crystal; space group; case; theory; result
KNaCl2; No. 141; -; r²SCAN+rVV10; average volume per atom 26.2 Å³ per atom
LaRhAl4Si2; P4/mmm; -; r2SCAN; average volume per atom 18.1 Å³ per atom
Cs2KCeI6; No. 87; -; r²SCAN+U; "density ρ 3.86 g cm⁻³; decomposition energy (negative if stable) 13 meV/atom"
Rb3AgO2; No. 72; -; HSE06; calculated bandgap energy 2.83 eV
KAlSiO4; R-3; -; r2SCAN; calculated bandgap energy 5.01 eV
magnesium ferrite; No. 160; element: Fe; r2SCAN; "range of ⁵⁷Fe Mössbauer isomer shifts across sites 0.09 mm/s; ΔEQ(⁵⁷Fe) 0.43 mm/s"
ZnThSnBr8; No. 16; -; optB86b-vdW; formation enthalpy -1.19 eV/atom
Zr5Ir3B; No. 193; -; r2SCAN; net spin moment 0.00 μB/atom